DFT results

GFN1-xTB (tight binding) predicts that brookite titanium dioxide (ε = +1.6% along [001], all other strain components zero) has a strain-induced change in total energy of 1.774 meV atom⁻¹ and a longitudinal stress in uniaxial tension (+) or compression (−) of 3.587 GPa.
BLYP gives Mg2SiGeSe6 in R3 a mixing energy relative to MgGeSe3 and MgSiSe3 in the R-3 structure of 1.891 meV atom⁻¹.
r2SCAN+SOC predicts that AgLaSeS in P3m1, #156 has a reciprocal of the direction-averaged inverse hole effective mass of 0.616 m0.
SCAN gives Sb4S5 in P2_1, #4 (pressurized to 2 GPa) a computed smallest valence-to-conduction band gap at the same k-point of 1.409 eV.
r2SCAN predicts that ordered Ga0.25Al0.75P0.75Sb0.25 in Pmm2, #25 has a cell volume per atom of 22 Å^3/atom.
r2SCAN gives ordered Lu2Pt2Al0.5Ga0.5 in C2/m, #12 a computed energy gap of 0.0 eV.
BLYP gives InPtY2 in P4/mmm, #123 a density of states N(E) averaged over approximately E_F ± 0.2 eV of 0.637 states/eV per atom.
LDA gives ordered SnS0.5Te0.5 in R-3m, #166 (pressurized to 2 GPa) a lowest optical phonon frequency at Γ (imaginary shown as negative) of 17.89 cm⁻¹.